Simulation summary

compound & space group & system & functional & result \\
\hline
rhombohedral Ca1 O2 Sr1 & R-3m & biaxial ε$_{∥}$ = -4.5%, (11-20) plane & r2SCAN & lowest ω$_{opt}$(Γ) (< 0 if imaginary) 150.4 cm^-1; average κ$_{L}$ at 300 K 12.37 W m⁻¹ K⁻¹; lattice thermal conductivity perpendicular to the c axis at 300 K 12.39 W m⁻¹ K⁻¹; lattice thermal conductivity κ$_{L}$ along c at 300 K 12.32 W m⁻¹ K⁻¹; Tr(κ$_{L}$)/3 at 300 K with zero isotopic mass variance 12.49 W m⁻¹ K⁻¹ \\
TiNbRu2 & P4/mmm & +1.2% shear strain between [100] and [001] & PET-OMAD-S (machine-learned potential) & lowest ω$_{opt}$(Γ) (< 0 if imaginary) 124.5 cm^-1 \\